At the r2SCAN level, lithium barium silicide (LiBa$_{2}$Si$_{3}$) (space group Fddd, #70) shows a shear modulus μ of 31.9 GPa, a Young's modulus E of 76.4 GPa, a Poisson's ratio ν of 0.20, a ρ of 3.74 g/cm³, a bulk modulus under hydrostatic loading of 41.9 GPa and a universal elastic anisotropy (A$_{U}$) of 0.10.
At the r2SCAN level, TlSnSbO6 (space group P42nm) shows a shear modulus μ of 75.4 GPa, a Young's modulus E of 199 GPa, a Poisson's ratio ν of 0.32, a ρ of 7.88 g/cm³, a bulk modulus under hydrostatic loading of 181 GPa and a universal elastic anisotropy (A$_{U}$) of 1.9.
According to r²SCAN+rVV10, SrLaAgTe$_{2}$S (space group Cmcm, #63) has a shear modulus μ of 26.3 GPa, a Young's modulus E of 66.4 GPa, a Poisson's ratio ν of 0.26, a ρ of 5.88 g/cm³, a bulk modulus under hydrostatic loading of 46.6 GPa and a universal elastic anisotropy (A$_{U}$) of 0.10.
At the r²SCAN+rVV10 level, Cs$_{4}$SnGeS$_{6}$ (space group Cm, #8) shows a shear modulus μ of 7.0 GPa, a Young's modulus E of 18.6 GPa, a Poisson's ratio ν of 0.32, a ρ of 3.67 g/cm³, a bulk modulus under hydrostatic loading of 17.0 GPa and a universal elastic anisotropy (A$_{U}$) of 3.2.